Calculated properties

## CuZr in Cm, no. 8, +1.5% (010) biaxial strain
DFT (PBEsol) results
lattice constant a: 6.532 Å
lattice constant b: 8.042 Å
lattice constant c: 5.381 Å
density: 7.505 g/cm³
mean distance to the nearest neighbour: 2.606 Å
shortest distance from Zr to its first shell of neighbours: 2.677 Å
experiment: unstrained CuZr (amorphous): density 7.3 g/cm³

## 2H-CSi, [11-20] axis strained by -2.25%, remaining dimensions unchanged
Tersoff (force field) results
energy relative to the unstrained cell: 8.150 meV/atom
uniaxial stress, positive in tension: -11.33 GPa